Calculated properties

Within DFT (r2SCAN), YbAgRuSi$_2$ in #22 (remark: doubtful) is found to have a volume of 17.1 Å³ per atom.